| Compound | Symmetry | System | Functional | net magnetization [Bohr magnetons per atom] |
|---|---|---|---|---|
| hexagonal C2 V1 | P6/mmm | at the lattice parameters of VB2 | PBEsol | 0.0 |